Calculations on a (110) slab of Mn2GaGe in I4mm, No. 107 (5.7 Å film) with PBEsol (remark: doubtful) yield a theoretical band gap of 0.00 eV. With HISS, we obtain for Cu2CdSiS4 in I-42m, No. 121 a theoretical band gap of 2.88 eV. Experimentally, Cu2CdSiS4 (wurtz-stannite, Pmn21) has a band gap of 2.45 eV (300 K, indirect). Calculations on a (110) slab of OsAl in Pm-3m, No. 221 (8.5 Å film) with PBEsol yield a theoretical band gap of 0.00 eV. When bulk OsAl (Pm-3m) is measured, the band gap is 0 eV (a metal, no gap). With GW (G0W0@PBEsol), we obtain for KBaSb in P63/mmc, No. 194 a theoretical band gap of 0.87 eV. Calculations on Hf3ZrPt4Ga2Bi2 in C2, No. 5 with DD-RSH-CAM yield a theoretical band gap of 0.98 eV. Calculations on ordered Rb2Al1.5In1.5 in Imm2, No. 44 with TPSSh yield a theoretical band gap of 0.45 eV. Calculations on a (110) slab of TlPS3 in Immm, No. 71 (15.4 Å film) with HISS (remark: doubtful: the k-points may have missed a band edge, or a crossing of bands) yield a theoretical band gap of 3.42 eV. Calculations on a (010) film of IrNiO4 (about 12 Å thick ({110} on the underlying tetragonal axes)) with HSE06 yield a theoretical band gap of 0.00 eV. With r2SCAN, we obtain for a (11-20) slab of Na2ScO6I in R-3, No. 148 (8.2 Å film) a theoretical band gap of 1.20 eV. Calculations on Ba2SnBiO6 in Fm-3m, No. 225 with HSE06 yield a theoretical band gap of 0.00 eV. Calculations on the (100) surface of Cu2GeSe2Te in Imm2 (4.0 Å film) with PBEsol yield a theoretical band gap of 0.36 eV. Calculations on Pd2Au2Zn in Fmmm, No. 69 with HSEsol yield a theoretical band gap of 0.00 eV. Calculations on VIr2Te4Se2 in Cm, No. 8 with r2SCAN yield a theoretical band gap of 0.00 eV. Calculations on a (001) slab of MgY4Te5 in I4/m, No. 87 (9.1 Å film) with LDA yield a theoretical band gap of 0.00 eV. Calculations on a (001) slab of alpha-cristobalite beryllium difluoride in P41212, No. 92 (8.3 Å film) with GW (G0W0@r²SCAN) (remark: doubtful) yield a theoretical band gap of 12.50 eV. Calculations on Ta3NbAs4Se4 in C2, No. 5 with HSE06 yield a theoretical band gap of 0.00 eV. With PBEsol, we obtain for a (11-20) slab of Cd3Zn2S2Se3 in R3m, No. 160 (4.1 Å film) a theoretical band gap of 2.16 eV. Calculations on a (110) slab of Ta4Nb5Rh in P4/mmm, No. 123 (9.2 Å film) with r²SCAN+rVV10 yield a theoretical band gap of 0.00 eV. With HSEsol, we obtain for a (0001) slab of Co3PtNi3 in P63/m, No. 176 (8.2 Å film) a theoretical band gap of 0.00 eV. With HSE06, we obtain for Ga5PAs3Sb in Cm, No. 8 a theoretical band gap of 1.12 eV. With HSE06, we obtain for a (010) slab of AgCuSnTe3 in P21/m, No. 11 (6.4 Å film) a theoretical band gap of 0.39 eV. With PBEsol+D3(BJ), we obtain for a (11-20) slab of InGaAlAs3 in P3m1, No. 156 (6.2 Å film) a theoretical band gap of 0.45 eV. With HSE06, we obtain for a (100) slab of Cd2Zn3S2Se3 in Imm2, No. 44 (8.0 Å film) a theoretical band gap of 2.57 eV. Calculations on CdPt2Ga in Fmmm, No. 69 with HSE06 yield a theoretical band gap of 0.00 eV.